Calculated properties

formula & symmetry & functional & computed minimum direct band gap [eV] & hole effective mass (harmonic mean over directions) [m_e] \\
\hline
NaLiZnTe$_2$ & P3m1, trigonal & HSE & 1.771 & 0.445 \\